Computed values

Formula & Space group & System & Functional & Remark & Result \\
\hline
dimolybdenum nitride & I41/amd & dissolved Ti, rich limits set by the pure elements or spontaneous vacancies, ignoring other compounds & r2SCAN & this method missed its lab check; the host's order may not be its lowest; the perfect host can distort, which makes this less sure; may not be converged with the cell's size; this route is in doubt & equilibrium activation energy of diffusion by Mo vacancies, from its most stable site (Mo-rich) 2.99 eV; equilibrium activation energy of diffusion by Mo vacancies, from its most stable site (N-rich) 2.97 eV \\
molybdenum disilicide & I4/mmm & dissolved Ta, rich limits set by the pure elements or spontaneous vacancies, ignoring other compounds & RPBE on r2SCAN geometries & the same calculation in r2SCAN missed its lab check; may not be converged with the cell's size; this route is in doubt & equilibrium activation energy of diffusion by Mo vacancies, from its most stable site (Mo-rich) 9.43 eV; equilibrium activation energy of diffusion by Mo vacancies, from its most stable site (Si-rich) 8.05 eV \\
molybdenum mononitride & Pnma & dissolved Co, rich limits set by the pure elements or spontaneous vacancies, ignoring other compounds & r2SCAN & this method missed its lab check; the perfect host can distort, which makes this less sure; this route is in doubt & equilibrium activation energy of diffusion by Mo vacancies, from its most stable site (Mo-rich) 3.29 eV; equilibrium activation energy of diffusion by Mo vacancies, from its most stable site (N-rich) 2.27 eV \\